rev-vdW-DF2 run on subsurface interstitial N in the ferromagnetic Ni(111) slab, 2.1 N/nm², most stable site at depth ≤ 2.15 Å finished: Δz of N from the topmost clean-surface atoms (positive outward) = -0.80 Å, nearest-neighbor N–Ni distance = 1.81 Å, atoms-in-molecules (AIM) charge of nitrogen = -0.95 e, change in the slab's magnetic moment = -2.7 μB